- bare Cu(110) surface, ordered monolayer of the carboxylic acid C13H26O2 (R-COOH → RCOO* + ½ H2, R = dodecyl), areal density 4.46 nm⁻², 2-molecule supercell: rev-vdW-DF2 (remark: this kind of calculation missed its lab check; such changes were mostly too negative; a thicker slab binds a little more weakly) work function change upon coating -0.48 eV
- bixbyite In2O3 in Ia-3, P on O's site, charge +2, spin 1/2, about C1 symmetry, nucleus: In with 6 O at 2.10 to 2.26 Å, 3.26 Å from the atom with the most spin: HSE06 (remark: this charge is never the stable one) ¹¹⁵In nuclear quadrupole coupling constant 176 MHz, asymmetry parameter η 0.08, spin density integrated over the atom's Voronoi cell 0.003 electrons, s-orbital spin population in the atom's PAW sphere 0.001 electrons, p-orbital spin population in the atom's PAW sphere 0.001 electrons, atomic d spin population ρd (PAW sphere) 0.002 electrons
- initially unpassivated rhodium (100) surface with chlorine adsorbed to an areal density of 20.9 atoms/nm², reaction 1/2 Cl2(g) → Cl(surface), A = 1.15 nm² per surface cell: rev-vdW-DF2//r2SCAN+rVV10 (remark: r2SCAN+rVV10 missed its lab check; a rebuilt layer, which a real surface needn't reach; r2SCAN+rVV10's magnetism here may be an artefact) average reaction energy from zero to this coverage -1.18 eV, interval-averaged reaction energy (coverage from 13.9/nm² to the current coverage) -0.65 eV
- Ge4SeS3 in P-1, Al on Ge's site, an ordered alloy, on the 2i site with 3 S neighbours at a mean 2.44 Å: HSE06 (remark: a charge may not be stable; not checked against measurements) trap level Et − Ev (0/+1) 0.79 eV, trap depth Ec − Et (0/+1) 0.85 eV, trap level Et − Ev (−1/0) 0.82 eV, trap depth Ec − Et (−1/0) 0.81 eV
- the reaction SiCl4* → SiCl3* + Cl* on Si-terminated NiSi2(111) precovered with 13.0 Si per nm², 1.15 nm² cell: harmonic transition-state theory on optB88-vdW//rev-vdW-DF2 (remark: the same calculation in rev-vdW-DF2 missed its lab check on clean surfaces' barriers; the saddle is mainly another motion than the bond's breaking) base-10 logarithm of the forward reaction rate constant in s⁻¹ at 200 °C 6.9, base-10 logarithm of the forward reaction rate constant in s⁻¹ at 300 °C 7.8, base-10 logarithm of the forward reaction rate constant in s⁻¹ at 400 °C 8.5, log10 of the probability of reaction per surface impingement from the gas at 300 °C -3.0
- Zn-doped antipolar orthorhombic Pbca ZrO2 with 3.12% Zn on the cation sites and 1.56% charge-compensating O vacancies on the O sites, polar-phase (111) in-plane lattice, ε∥ = -2%, this phase in its lowest-energy epitaxial orientation, single quasirandom Zr31ZnO63 supercell: r²SCAN (remark: not checked against measurements) minimum pseudocubic lattice parameter 5.018 Å, middle pseudocubic lattice parameter 5.076 Å, longest pseudocubic axis 5.233 Å
- bare monoclinic ZrO2(-111), Cl atom (in Cl3Si; bonded to Si) of the adsorbed product of the step SiCl3* → SiCl2* + Cl* (earlier: Si2Cl6 dissociates at its bond to SiCl3; SiCl3 = trichlorosilyl), coverage 0.75 per nm²: r2SCAN ΔSCF on r2SCAN+rVV10 geometries (remark: not checked against measurements; the product may have lower forms) Cl 2p3/2 binding energy shift relative to Cl bonded to Si in gas-phase Si2Cl6 -2.63 eV, Cl 2p3/2 CLS in the initial-state approximation, relative to Cl bonded to Si in isolated Si2Cl6 molecules -1.45 eV, final-state term of ΔBE(Cl 2p3/2) vs. gas-phase Si2Cl6 (reference Cl bonded to Si) -1.18 eV
- ordered Hf0.5Zr0.5O2 in Pc, Sr_Hf defect, M_tot = 2 μ_B at q = +2, M_tot = 1 μ_B at q = +1: HISS (remark: the same atoms are lower as another defect) configuration-coordinate difference ΔQ between the q = +2 and q = +1 equilibrium geometries 3.57 amu^½ Å, maximum atomic displacement between charge states +2 and +1 0.26 Å
- dissociation of adsorbed Co(PF3) into Co* and PF3* on Co/Si-terminated CoSi2(110): harmonic transition-state theory on rev-vdW-DF2 (remark: this method missed its lab check on barriers) base-10 logarithm of the forward reaction rate constant in s⁻¹ at 200 °C 4.2, base-10 logarithm of the forward reaction rate constant in s⁻¹ at 300 °C 5.7, base-10 logarithm of the forward reaction rate constant in s⁻¹ at 400 °C 6.7, log10 kb (s⁻¹ per site, unit coverages) at 300 °C 4.1
- a shorted capacitor of polar (Pca21) Hf0.5Zr0.5O2 (001) between W(110) electrodes, 8 cation planes thick, ordered alloy, bcc W strained to fit the film, abrupt single-domain model, polarization counted from cubic fluorite, with Ti in place of all the outermost cations at its top interface, polarized toward the top interface: LDA on r2SCAN+rVV10 geometries (remark: the same calculation in HSE06 missed its lab check) electron SBH at the interface on the head side of the polarization vector 1.82 eV
- the aqueous cleavage of the Sc-O bond of Sc(OH)2(H2O)-OSi(OH)3 (a cluster model of a silicate of Sc) by acid hydrolysis with H3O⁺, 3 further explicit waters, etchant at 1 mol/L, hydrolysis: r2SCAN-D4/SMD//B3LYP-D4 (remark: this method missed its lab check; the change with temperature is unreliable; the metal has fewer neighbors than in many solids, so may react far more easily than its film; the metal may hold too few waters; ωB97M-V's barriers on metals are below measured ones; forms with a further bridge, which can be much lower, were left out) log10 of the pseudo-first-order Eyring rate constant per bond in s⁻¹ at 80 °C and 1 mol/L etchant 5.3, log10 of the pseudo-first-order Eyring rate constant per bond in s⁻¹ at 160 °C and 1 mol/L etchant 6.5
- Si-N bond breaking by H2PO4⁻(aq) in SiCN modeled as a Si(CH3)(NH2)2-NHSiH3 cluster, 3 additional explicit water molecules, 1 M etchant, associative mechanism: ωB97M-V/C-PCM//B3LYP-D4 (remark: this method missed its lab check) G(reactant complex) − G(separated reactants) at 25 °C 28.2 kJ mol⁻¹, G(TS1) − G(separated reactants) for Si–O formation at 25 °C 35.9 kJ mol⁻¹, relative Gibbs energy of intermediate 1 (adduct, 25 °C, separated reactants = 0) -6.4 kJ mol⁻¹, TS2 free energy referenced to the free reactants (H-transfer step, T = 25 °C) 20.1 kJ mol⁻¹, Gibbs free energy change from the separated reactants to the second intermediate, an adduct, at 25 °C 12.4 kJ mol⁻¹, free energy at 25 °C of the third activated complex (cleavage of the Si-N bond) with the separated reactants taken as zero 30.1 kJ mol⁻¹